Q: What does TPSS give for Hf2VN3 in P21/m, #11?
A: The DOS near EF (about ±0.4 eV) is 0.375 states/eV per atom, the spin polarization ratio near the Fermi energy is 13.52 % and the maximum atom-resolved spin moment is 1.283 Bohr magnetons.

As measured, InSe (rhombohedral, R3m) has a band gap of 1.32 eV (indirect).
Task: estimate the r2SCAN+rVV10 result for monoclinic indium monoselenide.
Answer: calculated Eg 1.30 eV